1. Hf$_3$WN (Cmcm): r2SCAN+rVV10 density 14.65 g/cm³, energy above competing phases 213 meV/atom, cohesive energy 7.35 eV/atom, states at Fermi level 0.75 per eV per atom
2. AcPtSb (P2$_1$3): r2SCAN density 10.33 g/cm³, energy above competing phases 112 meV/atom, cohesive energy 5.13 eV/atom
3. Sr$_2$CuF$_6$ (P2$_1$): r2SCAN density 4.32 g/cm³, energy above competing phases 28 meV/atom, cohesive energy 4.84 eV/atom [measured: Sr2CuF6 (P-4b2): density 4.29 g/cm³ (powder, direct density measurement)]
4. Li2BeH4 (P21/c): r2SCAN density 0.76 g/cm³, energy above competing phases -26 meV/atom, cohesive energy 2.69 eV/atom
5. Na$_2$CdSiO$_4$ (Pmn2$_1$): r2SCAN density 3.83 g/cm³, energy above competing phases 16 meV/atom, cohesive energy 4.62 eV/atom
6. ZnWO$_4$ (zinc tungsten oxide) (P6$_4$22): PBE density 4.02 g/cm³, energy above competing phases -36 meV/atom, cohesive energy 5.62 eV/atom [measured: ZnWO4 (P2/c): density 7.87 g/cm³]
7. LaAuSn (P-62m): r2SCAN density 9.70 g/cm³, energy above competing phases 121 meV/atom, cohesive energy 4.37 eV/atom, states at Fermi level 0.51 per eV per atom
8. K$_2$CuIO$_6$ (Fm-3m): r2SCAN density 4.94 g/cm³, cohesive energy 3.21 eV/atom, states at Fermi level 0.43 per eV per atom
9. CaIr$_4$B$_4$ (P4$_2$/n): r2SCAN density 12.37 g/cm³, energy above competing phases -4 meV/atom, cohesive energy 6.70 eV/atom, states at Fermi level 0.50 per eV per atom
10. CsScO$_2$ (P6$_3$mc): PBE density 3.61 g/cm³, energy above competing phases -50 meV/atom, cohesive energy 5.46 eV/atom
11. Y$_3$Fe$_2$B$_3$O$_{12}$ (Ia-3d): r2SCAN+U density 5.14 g/cm³, energy above competing phases 148 meV/atom
12. Ag$_2$AlCrO$_4$ (R-3m): r2SCAN+U density 6.49 g/cm³, energy above competing phases 7 meV/atom
13. Na2Pd2O3 (P21/m): r2SCAN density 5.58 g/cm³, energy above competing phases 66 meV/atom, cohesive energy 3.71 eV/atom
14. DyPt2In (Fm-3m): PBE density 14.06 g/cm³, states at Fermi level 0.45 per eV per atom
15. FeF$_3$ (ferric fluoride) (P6$_3$22): r2SCAN+U density 3.98 g/cm³, energy above competing phases 18 meV/atom [measured: FeF3 (hexagonal): density 3.52 g/cm³]
16. YbAu$_2$ (I4/mmm): PBE density 14.62 g/cm³, energy above competing phases -24 meV/atom, cohesive energy 3.33 eV/atom, states at Fermi level 1.19 per eV per atom
17. KCo$_2$S$_3$ (Cmcm): r2SCAN density 3.17 g/cm³, energy above competing phases 62 meV/atom, cohesive energy 3.89 eV/atom, states at Fermi level 0.19 per eV per atom
18. trigonal trimagnesium dibismuthide: r2SCAN+rVV10 density 5.91 g/cm³, energy above competing phases -75 meV/atom, cohesive energy 2.42 eV/atom [measured: density 5.945 g/cm³ (298 K)]
19. CrO (chromous oxide) (Pm-3m): r2SCAN+U density 5.37 g/cm³, energy above competing phases 368 meV/atom, states at Fermi level 0.17 per eV per atom
20. Zr$_2$NiIn$_8$ (P4/mmm), treated as non-magnetic: r2SCAN density 8.14 g/cm³, cohesive energy 3.46 eV/atom, states at Fermi level 0.406 per eV per atom
21. NaMn$_3$Ge$_4$O$_{12}$ (Im-3): r2SCAN density 5.76 g/cm³, energy above competing phases 98 meV/atom, cohesive energy 4.84 eV/atom, states at Fermi level 0.69 per eV per atom
22. V2O3F (Imma): r2SCAN+U+rVV10 density 4.50 g/cm³ [measured: V2O3F (rutile, P42/mnm): density 4.57 g/cm³ (X-ray density, X-ray cell)]
23. FeNiSi2 (Fm-3m): r2SCAN density 6.53 g/cm³, cohesive energy 4.87 eV/atom, states at Fermi level 0.23 per eV per atom
24. LaIrIn (Pnma): r2SCAN density 10.65 g/cm³, cohesive energy 5.26 eV/atom, states at Fermi level 0.59 per eV per atom